Computed values

* otherwise hydrogen-covered silicon (110) face, band of the symmetric N-H stretch of NH2 bonded to Si (one mode per cell) at the reacting site after the step NH3(g) → NH2* + H* (at two bonded surface atoms (bare Si and bare Si)), cell covering 1.3 square nanometres: rev-vdW-DF2 (remark: not checked against measurements; the product may have lower forms) infrared intensity (per cell, field normal to the surface) 1.4 km/mol
* non-crystalline Al2O3 with 7.2 surface OH groups per square nanometer, reaction [C2H3O2]* + Mo(MeCp)(CO)2(NO) → [C2H3O2]Mo(MeCp)(CO)(NO)* + CO (Mo(MeCp)(CO)2(NO) = dicarbonyl(methylcyclopentadienyl)(nitrosyl)molybdenum) at a full inhibitor layer of acetic acid (bound by AcOH + OH* → C2H3O2* + H2O; 5.4 per nm²), less one molecule per cell,, 1.11 nm² periodic slab, gas held at 10 Pa: transition-state theory on HSE06-D3(BJ)//r²SCAN+rVV10 (remark: not checked against measurements; one patch of a glass that a learned potential made; the reference layer relaxed to a lower form; the slab has a lower form; with estimated vibrations) Arrhenius activation energy of desorption of the gaseous product (250 °C) 0.13 eV, log10 of the rate constant of desorption of the gaseous product in s⁻¹ (250 °C) 12.6
* ideal flat Si-terminated PtSi(001) surface in the MnP-type phase, free of adsorbates, cut leaving the top layer 0.98 Å over a (Si) layer, smallest surface repeat unit: PBEsol + spin-orbit coupling + Boltzmann transport (remark: the same calculation in r2SCAN missed its lab check on pure metals) diffuseness 1 - p of electron scattering (share of drift momentum lost, 0 if specular) 0.184, added resistivity times thickness per surface of a thick film (averaged over current directions) 4.85 μΩ cm nm, added resistivity times thickness per surface of a thick film (current along [010]) 8.19 μΩ cm nm, added resistivity times thickness per surface of a thick film (current along [100]) 1.55 μΩ cm nm, diffuseness 1 - p of electron scattering (share of drift momentum lost, 0 if specular) (before relaxation) 0.130, added resistivity times thickness per surface of a thick film (if it were fully diffuse) 26.37 μΩ cm nm
* Pca2_1 ZrO2:(La,Y) with 3.12% La and 3.12% Y on the cation sublattice and 1.56% charge-compensating V_O on the O sublattice, fully relaxed Zr30LaYO63 supercell, one special quasi-random structure: r²SCAN+rVV10 mean Bader charge of La 2.12 e, mean Bader charge of Zr 2.69 e, mean Bader charge of Y 2.25 e, mean Bader charge of O -1.35 e
* P in the symmetric tilt Σ3(111)/[1-10] GB of fcc Ir, one segregated atom for every 0.77 nm² of boundary: PBEsol (remark: the same calculation in r2SCAN missed its lab check) segregation energy from a substitutional site in bulk Ir (negative if bound) (most stable site) -0.20 eV
* Zn-Si co-doped wurtzite AlN with 16.7% Zn and 16.7% Si on the cation sites, (0001)-oriented film at 0% biaxial strain, single Al32Zn8Si8N48 special quasirandom structure: PBEsol (remark: not checked against measurements) lattice constant a 3.105 Å, lattice constant c 5.007 Å
* gas-phase dissociative electron attachment e⁻ + InMe3(OMe2) → InMe2(OMe2)⁻ (as loosely held pieces) + CH3: r²SCAN-D4//ωB97X-D3(BJ) (remark: not checked against measurements) thermochemical threshold energy at 0 K 1.57 eV
* EI fragmentation PtCl(CO)2 + e⁻ → [CO]⁺ + PtCl(CO) + 2e⁻ (gas phase): PBE0-D3(BJ)//ωB97X-D3(BJ) (remark: not checked against measurements) thermochemical threshold energy at 0 K 15.11 eV
* N_S in free-standing monolayer 2H-WS2 under 4% biaxial tensile strain: HSE06 (remark: not checked against measurements) formation energy when neutral (from N2 gas and α-S) 2.31 eV
* Ru (P63/mmc), pair of substitutional aluminum (replacing ruthenium) and interstitial hydrogen atoms, 96-site supercell, pair separation 3.54 Å, 2 common host neighbors, H coordinated by 6 Ru: r2SCAN shortest H-Ru distance 1.91 Å
* the second transition state in the aqueous oxidation of the Si-Si bond of Si(SiH3)(CH3)(OH)-SiH3 (a cluster model of silicon with carbon) by HO2⁻, 3 further explicit waters, etchant at 1 mol/L, multistep oxidation; at this point: Si-O forms, Si-Si breaks, O-O breaks and H transfer: ωB97M-V/SMD//B3LYP-D4 Si-Si Wiberg bond order (bond to the leaving group) 0.67, intrinsic atomic orbital charge on the central Si 1.13 e, intrinsic atomic orbital charge on the leaving Si 0.22 e
* Sn-doped m-HfO2 (P21/c), 3.12 cat% Sn, fully relaxed Hf31SnO64 supercell, one special quasi-random structure: r2SCAN (remark: not checked against measurements) shortest edge of the pseudocubic cell 5.114 Å, middle edge of the pseudocubic cell 5.177 Å, longest edge of the pseudocubic cell 5.299 Å
* the gas-phase dissociative ionization e⁻ + GeH2(OH2) → GeH2 + H2O⁺ + 2 e⁻: r²SCAN-D4//ωB97X-D3(BJ) (remark: not checked against measurements) thermochemical threshold energy at 0 K 12.94 eV
* gas-phase reaction SiF(CH3)3 → C2H6 + SiFCH3: rev-vdW-DF2//PBE0-D3(BJ) (remark: not checked against measurements) reaction enthalpy at 298 K 233.2 kJ/mol
* grain boundary diffusion of Ag along the Σ5 (310)[001] symmetric tilt grain boundary in fcc Au: PBEsol (remark: the same calculation in r2SCAN missed its lab check) energy of the substitutional Ag above the most stable state of Ag there 0.00 eV, energy of the pair of substitutional Ag and a vacancy on Au sites above the most stable state of Ag there 0.11 eV, energy of the Ag interstitial or interstitialcy above the most stable state of Ag there 0.92 eV
* Rh_Ta in a-Ta2N, sample mean, one value per site: RPBE on r²SCAN geometries (remark: not checked against measurements; a learned potential made the glass; only 2 sites gave a value; sites were chosen for an easy hop of the host's atom) barrier to hop into a neighbouring Ta vacancy 0.55 eV